First-principles data

W4MoN5 [P-6m2]; r²SCAN; near-Fermi-level density of states (DOS, window half-width ≈ 0.4 eV): 0.533 states/eV per atom